zinc-blende gallium monoarsenide [F-43m], interstitial H neighboring a S atom occupying an As lattice site, charge +1, spin 1/2, about C3v symmetry, nucleus: As with 4 Ga at 2.42 to 2.46 Å, 3.64 Å from the atom with the most spin, mean of 3 alike; HSE06 hybrid DFT (remark: this charge is never the stable one); C_Q(⁷⁵As) 12.8 MHz; quadrupolar asymmetry parameter η_Q 0.64; Voronoi spin population of the atom 0.005 electrons